Computed values

When the reaction [C2H5S]* + HfCl4 → Cl* + [C2H5S]HfCl3 at a full inhibitor layer of ethanethiol (bound by EtSH + OH* → C2H5S* + H2O; 3.3 per nm²) on a-HfO2 with an OH site density of 6.7 sites/nm² (A = 1.19 nm², P = 10 Pa) is calculated with transition-state theory on optB88-vdW//r²SCAN+rVV10 (remark: not checked against measurements; from a constrained structure, not a true saddle; in the adsorbed product the ligand only bridges to the surface; one patch of a glass that a learned potential made; the constraint may raise the top; the products lie above the transition state; with estimated vibrations), the log10 of the net rate per site in s⁻¹ at 150 °C, ignoring competing reactions is 1.6, the log10 of the net rate per site in s⁻¹ at 250 °C, ignoring competing reactions is 3.4 and the log10 of the net rate per site in s⁻¹ at 350 °C, ignoring competing reactions is 2.8.
When a Zn atom (bonded to 4 O; 2.06 Å from the defect) at an O vacancy (charge 0; the missing O was bonded to 1 Ga and 2 Zn; nearest metals Ga at 1.6 Å, Zn at 1.7 Å, Zn at 2.1 Å, Zn at 2.9 Å and Ga at 3.0 Å) in amorphous InGaZnO4 of low density (5.24 g/cm³) is calculated with HSE06 on r²SCAN geometries (remark: such values missed their lab check; a learned potential made the glass; includes a lasting rearrangement of the glass), the ⁶⁷Zn quadrupolar coupling constant C_Q is -21.6 MHz.
We ran optB88-vdW//rev-vdW-DF2 on the reaction SiClF* → SiF* + Cl* on Si-terminated C49-TiSi2(021) (axes a < c < b) (remark: the same calculation in rev-vdW-DF2 missed its lab check) and found that its activation energy (Ea) relative to the adsorbed reactant state is 0.56 eV.
When the reaction [C4H12NSi]* + Mo(C6H6)2 → [C4H12NSi]Mo(C6H6)* + C6H6 at a full inhibitor layer of bis(dimethylamino)dimethylsilane (bound by SiMe2(NMe2)2 + H* → SiC4H12N* + C2H7N; 1.8 per nm²), less one molecule per cell, on a-Al2O3 with an OH site density of 7.2 sites/nm² (1.11 nm² supercell) is calculated with rev-vdW-DF2//r²SCAN+rVV10 (remark: not checked against measurements; a structure isn't fully relaxed; one patch of a glass that a learned potential made; the slab has a lower form), the ΔE, separated reactants → separated products is 1.67 eV.
When the etch step (*O)2(*S)SiF + HF(g) + HF(g) → (*O)2SiF2 + *SH + HF(g) (HF breaking the Si-S back bond, with a second HF as the proton's relay; S in place of one of the site's O neighbours) on α-cristobalite SiO2(101) with 4.9 single silanols per nm² (1.63 nm² cell) is calculated with r²SCAN+rVV10, the lower limit of the transition-state imaginary vibrational frequency is 771 cm⁻¹.
When zincblende Al0.75Sc0.25N with 4.17% La cation substitution (zero stress, one Al34Sc12La2N48 special quasirandom structure (SQS)) is calculated with LDA (remark: not checked against measurements), the energy above the wurtzite phase is 108.3 meV per formula unit.
When COH* → OH* + C* on Si-terminated TaSi2(10-12) is calculated with harmonic transition-state theory on optB88-vdW//rev-vdW-DF2 (remark: the same calculation in rev-vdW-DF2 missed its lab check on barriers), the log10(k1/s⁻¹), forward step, T = 200 °C is 6.5, the log10(k1/s⁻¹), forward step, T = 300 °C is 7.5 and the log10(k1/s⁻¹), forward step, T = 400 °C is 8.3.
When the CH4 + bare rutile TiO2(110) system (molecularly adsorbed at 0.87 per nm²) is calculated with r²SCAN+rVV10, the shortest C(adsorbate)-Ti(surface) bond length is 3.02 angstrom and the largest adsorption-induced change in C-H bond length is 0.005 angstrom.
When the reaction HfCp(NMe2)3 → Hf(C5H5)(NMe2)2* + NMe2* (HfCp(NMe2)3 = (cyclopentadienyl)tris(dimethylamido)hafnium) at a full inhibitor layer of HCOOH (bound by HCOOH → CHO2* + ½ H2; 7.6 per nm²) on pristine Ru(0001) (1.57 nm² supercell) is calculated with optB88-vdW//r²SCAN+rVV10 (remark: not checked against measurements; a structure isn't fully relaxed; from a constrained structure, not a true saddle; its electronic state is in doubt; the inhibitors move aside, over an unknown barrier), the TS energy relative to separated reactants is 4.10 eV, the ΔE‡ (from the adsorbed state) is 5.32 eV and the inhibitor-induced shift in transition-state energy (inhibited minus uninhibited surface, each at its best site) is 5.81 eV.
When the etch step (*Si)2(*SiCl)SiCl + HF(g) → (*Si)2(*SiCl)SiF + HCl(g) (HF replacing Cl) on Si(100)-(2×1), with one Cl on each dimer atom (1.18 nm² cell) is calculated with r²SCAN+rVV10, the barrier ZPE correction (referenced to the adsorbed initial state) is -0.07 eV, the zero-point vibrational energy (ZPVE) contribution to the transition state energy relative to isolated reactants is -0.05 eV, the ZPE correction to E_ads (before reaction) is 0.02 eV and the ZPE(separated products) − ZPE(separated reactants) is -0.04 eV.
When gaseous SbCl3(PMe3) is calculated with PBE0-D3(BJ), the electric dipole moment is 5.50 D, the E(HOMO) is -7.11 eV, the calculated ε_LUMO − ε_HOMO is 5.67 eV, the zero-point vibrational correction is 309.8 kJ/mol, the absolute entropy at 298 K (standard state) is 489 J/(mol K) and the calculated harmonic wavenumber of the strongest IR absorption band is 269 cm⁻¹.
When Al at the Σ5 (001) twist grain boundary in fcc Cu (one solute atom per 0.64 nm²) is calculated with RPBE (remark: the same calculation in r2SCAN missed its lab check), the minimum segregation energy over all sites, relative to a substitutional site in bulk Cu (negative if bound) is -0.05 eV.
We ran r²SCAN + transition-state theory with r²SCAN vibrations on tetragonal Os2Al3 in I4/mmm (0.2 at% Os above stoichiometry) (remark: this method missed its lab check on diffusion in compounds; uses lower magnetic states in which it wasn't relaxed; a lower path may exist) and found that its activation energy for net-transport (non-tracer) diffusion of Os in the basal plane at 300 °C is 3.04 eV, its log10[D_Os (cm² s⁻¹)] for net mass transport, not tracer diffusion, at 100 °C, ⊥ c is -45.0, its log10[D_Os (cm² s⁻¹)] for net mass transport, not tracer diffusion, at 300 °C, ⊥ c is -30.7, its log10[D_Os (cm² s⁻¹)] for net mass transport, not tracer diffusion, at 400 °C, ⊥ c is -26.7, its basal-plane Arrhenius prefactor of the net-transport diffusivity of Os, not tracer is 0.0001 cm²/s and its activation volume for Os diffusion perpendicular to the c axis, net transport rather than tracer is 0.49 atomic volumes.
When P42/nmc ZrO2 containing 6.25 cation% Al, 3.12 cation% Ge and compensating vacancies on 1.56% of O sites (zero stress, one Zr29Al2GeO63 special quasirandom structure (SQS)) is calculated with HSE06 (remark: not checked against measurements; the tetragonal cell is distorted, and is tetragonal only on average), the shortest pseudocubic lattice parameter is 5.068 angstrom, the intermediate axis length of the pseudocubic unit cell is 5.068 angstrom and the longest cell edge in the pseudocubic setting is 5.191 angstrom.
We ran HSE06 ΔSCF on r²SCAN+rVV10 geometries on a surface In atom (bonded to 5 O and F; 1.3 Å below the surface's top heavy atom; one of 3 alike) of fluorinated (111) surface of cubic bixbyite In2O3 with 3.4 bridging F atoms per nm² (remark: its lab check passed, but had no case like this) and found that its In 3d5/2 BE shift from the substrate signal is 0.30 eV.
When the reaction Co(Me-amd)* → Co(CH3NC(CH3)NCH2)* + H* on Co/Si-terminated CoSi2(110) (Me-amd: N,N'-dimethylacetamidinate) is calculated with harmonic transition-state theory on optB88-vdW//rev-vdW-DF2 (remark: the same calculation in rev-vdW-DF2 missed its lab check on barriers), the log10(k1/s⁻¹), forward step, T = 200 °C is 4.8, the log10(k1/s⁻¹), forward step, T = 300 °C is 6.2, the log10(k1/s⁻¹), forward step, T = 400 °C is 7.2 and the log10 of the reverse rate constant in s⁻¹ at 300 °C, per site at unit coverages is 6.5.
When an isolated pair of neutral Xe and Pt atoms (lowest electronic state found, classical scattering by the repulsive part of the potential, Xe striking Pt at rest, by laboratory energy) is calculated with scalar-relativistic r²SCAN (remark: not checked against measurements), the nuclear stopping cross section per target atom at a projectile energy of 167 eV is 463 eV Å², the nuclear stopping cross section per target atom at a projectile energy of 502 eV is 932 eV Å², the nuclear stopping cross section per target atom at a projectile energy of 1673 eV is 1820 eV Å² and the nuclear stopping cross section per target atom at a projectile energy of 5019 eV is 3060 eV Å².
When a SnSe2 bilayer with antiparallel layers shifting laterally from AbC AcB to AbC BaC stacking order (compressed along the stacking direction at 4 GPa, stacking written bottom first, anions in caps) is calculated with rev-vdW-DF2 (remark: the same calculation in r2SCAN+rVV10 missed its lab check; sensitive to the choice of valence shells), the shear soliton width (Frenkel-Kontorova model) is 1.81 nm.
When wurtzite Al0.75Sc0.25N:Zn (12.5% of cation sites) with compensating N vacancies (4.17% of N sites) (zero stress, one Al30Sc12Zn6N46 special quasirandom structure (SQS)) is calculated with r²SCAN (remark: the same calculation in r2SCAN+rVV10 missed its lab check), the kt² is 16.3 %.
When an O atom (bonded to 3 Ga; 3.17 Å from the defect) at interstitial H (charge +1; as a hydroxyl; nearest metals In at 2.4 Å, Ga at 2.5 Å, In at 2.6 Å, Ga at 3.0 Å and Ga at 3.4 Å) in amorphous In-Ga oxide (In:Ga = 1:5) is calculated with r²SCAN (remark: such values missed their lab check; a learned potential made the glass), the oxygen-17 quadrupolar coupling C_Q is 6.12 MHz and the ηQ is 0.13.
When an isolated Ru adatom at the B-type step (triangular microfacet) on Co(0001) is calculated with RPBE (remark: the same calculation in r2SCAN+rVV10 missed its lab check on barriers), the hop barrier on the terrace at the top of the step is 0.095 eV, the energy barrier for hops parallel to the step, at its lower edge is 0.332 eV, the barrier for adatom descent by rolling over the step edge, from the upper-edge site is 0.877 eV, the ΔEES for the hopping mechanism, ETS(descent) − ETS(terrace) is 0.836 eV, the step-descent barrier by exchange, from the upper step edge is 0.054 eV and the ΔEES for the exchange mechanism, ETS(descent) − ETS(terrace) is 0.013 eV.
When the band of the umbrella of CH3 bonded to N (3 modes per cell) at the reacting site after the step N-H* + Hf(NEtMe)4 → N-Hf(NEtMe)3* + HNEtMe on β-Si3N4(0001) with surface densities of 6.0 nm⁻² for NH2 and 6.0 nm⁻² for NH (cell area 1.5 nm²) is calculated with rev-vdW-DF2 (remark: not checked against measurements; the product may have lower forms), the IR band intensity per simulation cell (electric field along the surface normal) is 0.5 km/mol.
We ran DLPNO-CCSD(T)/CBS//B3LYP-D4 plus ωB97M-V/SMD solvation with no outer waters on the ligand-exchange equilibrium [Hf(OH)4(H2O)2] + HF ⇌ [HfF(OH)3(H2O)2] + H2O in water (remark: not checked against measurements, and ωB97M-V/SMD's mean absolute error on binding constants is 8.1 log units) and found that its logarithm of the equilibrium constant (log_10 K) at 25 °C is 12.1.
We ran LAK on r²SCAN geometries on a Ga atom (bonded to 4 O; 3.91 Å from the defect) at interstitial H (charge -1; as a hydroxyl; nearest metals Zn at 2.5 Å, Zn at 2.6 Å, Zn at 2.7 Å, Zn at 3.0 Å and Zn at 3.0 Å) in Ga-Zn-O in the amorphous phase (Ga:Zn at. ratio 1:5) (remark: such values missed their lab check; a learned potential made the glass; it may ionize in a larger cell; metals trap two of the electrons, and in HSE06 such forms are almost never as stable as charge +1) and found that its nuclear quadrupole coupling constant C_Q of ⁷¹Ga is 10.4 MHz.